Calculated properties

With r2SCAN, we obtain for Hf5ZrN4 (space group Pm) an average nearest-neighbor distance around Hf (CN = 3) of 2.270 angstrom and an average nearest-neighbor distance around Zr (CN = 3) of 2.331 angstrom.